Computed values

Q: What does HSE06 give for aluminum incorporated on the indium sublattice neighboring aluminum incorporated on the indium sublattice (AlIn–AlIn) in bixbyite indium oxide (No. 206) (charge +1, spin 1/2, on the In site with 6 O at a mean 2.18 Å and the In site with 6 O at a mean 2.19 Å, about C1 symmetry, nucleus: In with 6 O at 2.11 to 2.32 Å, 2.32 Å from the atom with the most spin) (remark: the isotropic part lacks core polarization)?
A: The ¹¹⁵In isotropic hyperfine constant is -244 MHz and the anisotropic ¹¹⁵In hyperfine interaction constant b (A∥ = a + 2b) is -6.33 MHz.